Calculated properties

Calculations on a Zn atom (bonded to 4 O at 1.92 to 2.08 Å) in amorphous InGaZnO₄ (a-InGaZnO₄) (non-defective cell, melt-quench realization 3) with LAK on r²SCAN geometries (remark: such values missed their lab check; a learned potential made the glass) yield a ⁶⁷Zn quadrupole coupling C_Q (eQV_zz/h) of 25.1 MHz.